Calculated properties

HSE06 run on AlN, H–Ga defect pair (H_i–Ga_Al), charge 0, spin 1/2, about Cs symmetry, nucleus: Al with 4 N at 1.90 to 1.92 Å and 1 H at 1.97 Å, 1.97 Å from the atom with the most spin, mean of 2 alike (remark: this charge is never the stable one; the isotropic part lacks core polarization) finished: smallest-magnitude principal component of A(²⁷Al) = -10.5 MHz, intermediate-magnitude principal value of the ²⁷Al hyperfine tensor = -14.5 MHz, largest-magnitude principal value of the ²⁷Al hyperfine tensor = -14.6 MHz